At the r2SCAN+rVV10 level, orthorhombic AgCd₂AlS₄ (Pmn2₁) shows a mass density of 4.40 g/cm3, an energy above the lowest-energy combination of other phases of -2 meV per atom and an atomization energy per atom of 3.58 eV atom⁻¹. According to DFT-r2SCAN, hexagonal Fe₃InSn₂ (P6/mmm) has a mass density of 7.94 g/cm3, an energy above the lowest-energy combination of other phases of 50 meV per atom, an atomization energy per atom of 3.77 eV atom⁻¹ and a total DOS at the Fermi energy of 0.40 per eV per atom. At the r2SCAN+rVV10 level, tetragonal Tl₄Zn₃F₁₀ (I4/mmm) shows a mass density of 7.92 g/cm3, an energy above the lowest-energy combination of other phases of 0 meV per atom and an atomization energy per atom of 3.69 eV atom⁻¹. According to DFT-r2SCAN, tetragonal Ag₂CuAsS₄ (I4̄) has a mass density of 4.77 g/cm3, an energy above the lowest-energy combination of other phases of 13 meV per atom and an atomization energy per atom of 3.23 eV atom⁻¹. According to r2SCAN+rVV10, 312 MAX phase Ti₃SnC₂ has a mass density of 6.01 g/cm3, an energy above the lowest-energy combination of other phases of -16 meV per atom, an atomization energy per atom of 6.52 eV atom⁻¹ and a total DOS at the Fermi energy of 0.33 per eV per atom. In the lab, Ti3SnC2 (P63/mmc) shows a density of 5.95 g/cm³ (theoretical density from lattice parameters). According to DFT-r2SCAN, trigonal Sc₁₆IrC₈ (P3̄m1) has a mass density of 3.72 g/cm3, an atomization energy per atom of 5.87 eV atom⁻¹ and a total DOS at the Fermi energy of 0.327 per eV per atom. At the DFT-r2SCAN level, tetragonal Rh₃Pt (I4/mmm) shows a mass density of 14.83 g/cm3, an energy above the lowest-energy combination of other phases of -1 meV per atom, an atomization energy per atom of 5.52 eV atom⁻¹ and a total DOS at the Fermi energy of 1.42 per eV per atom. At the r2SCAN+rVV10 level, CdI2-type HfTe₂ shows a mass density of 7.78 g/cm3, an energy above the lowest-energy combination of other phases of -125 meV per atom, an atomization energy per atom of 4.88 eV atom⁻¹ and a total DOS at the Fermi energy of 0.12 per eV per atom.